{"formula": "Ni4Sb3Se5", "sg": "R3, #146", "xc": "r2SCAN", "interband ε2 averaged over 800–2500 nm": 34}
{"formula": "BaPd4Ag8", "sg": "I4/mmm, #139", "xc": "r2SCAN", "interband ε2 averaged over 800–2500 nm": 34}
{"formula": "UCu2P2", "sg": "P-3m1, #164", "xc": "r2SCAN", "interband ε2 averaged over 800–2500 nm": 16}
{"formula": "Nd2InGe2", "sg": "P4/mbm", "xc": "r2SCAN", "interband ε2 averaged over 800–2500 nm": 25}